| formula | space group | case | method | remark | E_form [eV per atom] |
|---|---|---|---|---|---|
| BrCsI2Pb | No. 47 | started as Pmmm | DFT-PBE | doubtful: it includes the strain energy of another functional's geometry | -1.20 |
| Hg4SeTe3 | I-42m | - | DFT-r2SCAN | - | -0.20 |
| Li2O6PTa | No. 148 | - | DFT-PBE | - | -2.32 |
| Mg2O6SiSn | No. 146 | - | LAK | doubtful: it includes the strain energy of another functional's geometry | -2.64 |